[r2SCAN meta-GGA] Cu2CdSnS2Se2 (Fmm2, No. 42): calculated Eg (direct) = 0.191 eV
[HSE06 hybrid DFT] chalcopyrite ZnSiAs2, pressure: 2 GPa: calculated Eg (direct) = 1.748 eV [experimental value: ZnSiAs2 (chalcopyrite, I-42d) at ambient pressure: smallest direct gap 2.13 eV (298 K)]
[DFT (PBEsol)] La3YSe6 (P3m1, No. 156): calculated Eg (direct) = 1.623 eV
[rVV10] Sn2TiSiO6 (R3, No. 146), in the Sn2HfSiO6 lattice: calculated Eg (direct) = 1.426 eV
[DFT (PBEsol)] BeZn3Te4 (I-42m), -1% biaxial strain in the (001) plane: calculated Eg (direct) = 1.794 eV
[HSE06 hybrid DFT] BaPbF2Br2 (P4mm): calculated Eg (direct) = 4.435 eV
[HSE06 hybrid DFT] Ga2Se2Te (I41md, No. 109): calculated Eg (direct) = 2.696 eV
[PBE0] zinc-blende Si0.5Ge0.5 (F-43m, No. 216), uniaxially strained by +1.5% along [110]: calculated Eg (direct) = 3.166 eV